First-principles data

Task: estimate the DFT-r2SCAN result for hexagonal InP (space group P6₃mc, #186) (wurtzite structure, in tension along [10-10], other stresses relaxed).
Answer: bond distance r_In–P (bond with the largest elongation, ε_tensile = 12.5%) 2.729 Å, bond distance r_In–P (bond with the largest elongation, ε_tensile = 15%) 2.784 Å, bond distance r_In–P (bond with the largest elongation, ε_tensile = 17.5%) 2.850 Å, bond distance r_In–P (bond with the largest elongation, ε_tensile = 18.4%) 2.884 Å, bond distance r_In–P (bond with the largest elongation, ε_tensile = 20%) 2.953 Å and bond distance r_In–P (bond with the largest elongation, ε_tensile = 22.5%) 3.118 Å